First-principles data

Calculations on the reaction O-H* + HfCp(OMe)3 → O-Hf(C5H5)(OMe)2* + MeOH (HfCp(OMe)3 = (cyclopentadienyl)trimethoxohafnium) at a full inhibitor layer of bis(dimethylamino)dimethylsilane (bound by SiMe2(NMe2)2 + H* → SiC4H12N* + C2H7N; 2.1 per nm²) on OH-terminated amorphous SiO2 (4.1 OH nm⁻²) (1.45 nm² supercell) with r2SCAN+rVV10 (remark: one patch of a glass that a learned potential made; the slab has a lower form) yield a Bader net atomic charge of the reacting H at the saddle point of 0.65 e and a Bader net atomic charge of the reacting Hf at the saddle point of 2.53 e.
Calculations on the gas-phase reaction ZnHPh → Zn + C6H6 with r2SCAN-D4//PBE0-D3(BJ) (remark: not checked against measurements) yield a ΔH‡_298K for a single step of 308.9 kJ mol⁻¹.
With HSE06 hybrid DFT, we obtain for an O atom (bonded to 1 Al at 1.77 Å and 1 Ga at 1.80 Å with an angle of 116°; 1.8 Å from the defect's centre; 0.1 Å into the amorphous Al2O3 from the interface) at a Ga dangling bond (backed by two As and one O) (charge +1; 0.9 Å into the In0.5Ga0.5As from the interface) in a stack of cation-terminated In0.5Ga0.5As(001)/Al2O3 heterostructure (remark: one small model of the interface; the alloy is an ordered stand-in) a ground-state intrinsic atomic orbital (IAO) charge on the oxygen atom of -0.84 e.
With DD-PBE0 on HSE06 geometries, we obtain for a Cr atom occupying a Si lattice site (Cr_Si) in 4H-CSi (P6_3mc, no. 186) (4H polytype, charge -1, spin 3/2, on the quasi-cubic site of Si, about Cs symmetry, nucleus: C with 3 Si at 1.82 to 1.85 Å and 1 Cr at 2.03 Å, 2.03 Å from the atom with the most spin) a ¹³C Fermi contact term a of -9.89 MHz, a b(¹³C) (where A∥ = a + 2b) of 1.44 MHz and a Voronoi atomic spin population ρ of 0.013 electrons.
Calculations on the reaction 1/2 [RhCl3]2(g) + 3/4 Si2H6(g) → Rh(s) + 3/2 SiCl2(g) + 9/4 H2(g) with CCSD(T) with measured sublimation enthalpies yield a ΔH_rxn(298 K) of -2.66 eV.
With LAK on r2SCAN geometries, we obtain for a Ga atom (neighbours O at 1.83, 1.86, 1.86 and 1.86 Å; nearest metal In at 2.99 Å; 4.88 Å from the defect) at an O vacancy (charge +1; the missing O was bonded to 2 In and 1 Ga; nearest metals In at 1.8 Å, Ga at 2.0 Å, Zn at 3.0 Å, In at 3.1 Å and Ga at 3.4 Å) in amorphous InGaZnO4 of low density (4.75 g/cm³) (remark: not checked against measurements; a learned potential made the glass; the isotropic part lacks core polarization; this form is never the stable one in HSE06) a Fermi contact term of the ⁶⁹Ga nucleus of 22.3 MHz, a principal ⁶⁹Ga hyperfine coupling constant of smallest magnitude of 20.1 MHz, a ⁶⁹Ga hyperfine principal value (intermediate in magnitude) of 20.5 MHz and a principal value of A(⁶⁹Ga) with the largest magnitude of 26.3 MHz.
Calculations on MoO2Cl2 adsorbed on a full inhibitor layer of ethanol (bound by EtOH → C2H5O* + ½ H2; 5.9 per nm²) on bare Mo(110) surface (1.54 nm² supercell) with r2SCAN+rVV10 (remark: it binds more strongly between the inhibitors; the adsorbed precursor is ionized, so this holds only at about one per cell) yield a shortest distance from the molecule's O to an inhibitor's H of 2.40 Å, a z(Mo, precursor) − z(top heavy atom, undisturbed layer) of 2.3 Å and a net molecular charge in the adsorbed state (Bader partitioning) of -0.66 e.
Calculations on the gas-phase addition TS for MoO2Cl2 + BH3 → MoH(O)(BH2O)Cl2 (singlet PES, step 2/2) with ωB97X-D3(BJ) yield a distance between the B and H atoms whose bond is broken in the reaction of 2.22 Å, a MBO(B–H) for the bond broken during the reaction of 0.06, a separation of the molybdenum and hydrogen atoms between which the reaction forms a bond of 1.69 Å, a molybdenum-hydrogen bond order from Mayer analysis for the bond that the reaction forms of 0.88, a separation of the boron and oxygen atoms between which the reaction forms a bond of 1.38 Å and a boron-oxygen bond order from Mayer analysis for the bond that the reaction forms of 1.06.
Calculations on the reaction SiH2Cl* → SiH* + HCl(g) (elimination from an adsorbed fragment; the group's Cl leaves with one of its own H atoms) at the two atoms of one dimer (Si-SiH2Cl and Si-H) on hydrogen-passivated (2×1) reconstruction of the silicon (001) surface, outside the reaction site (2.36 nm² surface cell) with ωB97M-V//r2SCAN+rVV10 (remark: not checked against measurements) yield a reaction energy with products at infinite separation of 2.85 eV, a ΔE(ads. products), pre-desorption reaction energy of 2.66 eV and an energy needed to release the adsorbed product into the gas phase of 0.19 eV.
With r2SCAN with half a core hole, we obtain for an O atom (neighbours In at 2.06 Å (which has 6 O), In at 2.11 Å (6 O), In at 2.17 Å (5 O)) in amorphous In2O3 (pristine structure from quench run 3, 1 eV line broadening, absolute energy scale set by the measured peak of ZnO) (remark: not checked against measurements; a learned potential made the glass) an O K-edge absorption cross section at the 1st of 3 peaks of 1.14 Mb, a X-ray absorption cross-section σ at the 2nd of 3 O K-edge peaks of 0.72 Mb and a σ_abs at the 3rd of 3 O K-edge peaks of 0.79 Mb.
Calculations on an O atom (neighbours Ga at 1.80 Å (which has 4 O), Ga at 1.90 Å (5 O), In at 2.04 Å (5 O); 3.96 Å from the defect) at interstitial H (charge -1; as H on metal; nearest metals Ga at 1.7 Å, In at 1.7 Å, Ga at 2.6 Å, In at 2.9 Å and In at 3.4 Å) in amorphous ternary oxide containing indium and gallium in a mole ratio of 3 to 1 with r2SCAN ΔSCF (remark: not checked against measurements; a learned potential made the glass; usually not the lowest form at this charge; includes a lasting rearrangement of the glass; without the cell's charged background, about 0.2 eV higher per unit of positive charge) yield an O 1s core-level binding energy shift relative to the O average in the defect-free film of 0.03 eV.
With r2SCAN+rVV10, we obtain for the reaction O-H* + Ru(cymene)(chd) → O-Ru(cymene)(chd·H)* (Ru(cymene)(chd) = (1,3-cyclohexadiene)(p-cymene)ruthenium) on β-Si3N4(0001) with 6.0 × 10¹⁴ cm⁻² OH and 6.0 × 10¹⁴ cm⁻² NH (1.50 nm² supercell) (remark: the slab has a lower form) a d(H–C) of the new bond in the product of 1.09 Å and a d(Ru–O) of the new bond in the product of 2.18 Å.
With r2SCAN meta-GGA, we obtain for an O atom (bonded to 1 Ga and 2 Zn; to 1 In, 1 Ga and 1 Zn without the defect; 3.59 Å from the defect) at interstitial H (charge -1; as a hydroxyl; nearest metals In at 2.6 Å, Zn at 2.6 Å, In at 2.7 Å, Zn at 2.7 Å and In at 2.8 Å) in amorphous oxide with a metal composition of In:Ga:Zn = 5:1:6 (remark: not checked against measurements; a learned potential made the glass; the structure isn't a minimum in HSE06; it may ionize in a larger cell; metals trap two of the electrons, and in HSE06 such forms are almost never as stable as charge +1; without the cell's charged background, about 0.2 eV higher per unit of positive charge; with the core hole its sign may differ) an initial-state ΔBE(O 1s) vs. the O mean in the defect-free film of -0.19 eV and an O 1s BE shift (initial state only, same atom, defective minus pristine) of -0.04 eV.
Calculations on a (20-21) slab of Pd2Si (P-62m, no. 189) (outer planes as cut: Pd/Pd2Si/Si/Pd at depths of 0.0/0.1/0.4/0.5 Å) with rev-vdW-DF2 (remark: not checked against measurements) yield a surface energy σ (at mid-range chemical potentials) of 1.9 J/m², a surface energy σ (Si-poor limit) of 1.8 J/m² and a surface energy σ (Si-rich limit) of 1.9 J/m².
With optB88-vdW//rev-vdW-DF2, we obtain for the surface reaction CH2OH_ads → HCHO_ads + H_ads on HfN(100), Hf/N termination (remark: not checked against measurements; the program warned about an electronic state) a reaction energy for separately adsorbed reactants and products of -1.00 eV.
Calculations on an F atom (bonded to Si, and to Ru of the surface) of intact adsorbed SiMe3F on O(2×2)/Ru(0001) surface with hcp-site O at 1/4 ML coverage (surface coverage 0.99 nm⁻²) with r2SCAN+rVV10 yield a bonded F–Si distance of 1.65 Å, a length of the F-Ru bond to the substrate of 2.27 Å and a z − z(top heavy atom of the adsorbate-free surface) of 1.1 Å.